Simulation summary

Within r2SCAN+U, orthorhombic FeAl3O6 (Pna2_1, #33) is found to have a formation energy of -2.92 eV per atom.
Within r2SCAN linear response, tetragonal cobalt chromate (CoCrO4) (I-4, #82) (transition: Néel) is found to have a Curie-Weiss temperature by linear response of -29 K and a magnon speed by linear response of 4.2 km/s.
1T'''-molybdenum disulfide (P31m, #157) was studied in r2SCAN+rVV10, where its calculated band gap equals 0.48 eV.
orthorhombic Ca3InSb3 (Pnma, #62) was studied in r²SCAN, where its formation energy equals -1.01 eV per atom.
Within r2SCAN+rVV10, tetragonal USbP (P4/nmm, #129) is found to have a largest atomic moment of 1.97 μB, a magnetisation of 0.00 T, a size of the spin polarisation at Fermi level of 0.0 % and a lead of parallel spins over the best other order of -9 meV per magnetic atom.
Within r²SCAN, tetragonal LaAlSiH (P4/nmm, #129) is found to have a formation energy of -0.58 eV per atom.
KFeCoAs2 (I-4m2) was studied in r²SCAN, where its largest atomic moment equals 2.65 μB, its magnetisation equals 0.00 T and its size of the spin polarisation at Fermi level equals 0.0 %.
Within r2SCAN+U, rhombohedral Ba2Ni3O8 (R-3m, #166) is found to have a calculated band gap of 0.66 eV.